{"compound": "Nb4VZn", "space_group": "Amm2, #38", "method": "DFT-PBEsol", "computed band gap [eV]": 0.0}
{"compound": "La5Ag", "space_group": "P4/mmm, #123", "system": "+3% biaxial strain in the (110) plane", "method": "HSE12s", "lowest optical-branch frequency at the BZ center (negative for an imaginary mode) [cm⁻¹]": 38.14}
{"compound": "Lu3Sc3TaO12", "space_group": "R3", "method": "DFT-r2SCAN", "remark": "doubtful: the average over energy may be far from the value at the Fermi level itself, and can even change the other way", "DOS within ~0.4 eV of EF [states/eV per atom]": 0.535}
{"compound": "Mn2FePb", "space_group": "F-43m, #216", "method": "PBEsol+DMFT", "remark": "not the ground state", "largest long-lived d-shell local moment in the paramagnetic state [Bohr magnetons]": 3.711, "max. d-shell μ_inst [Bohr magnetons]": 3.827}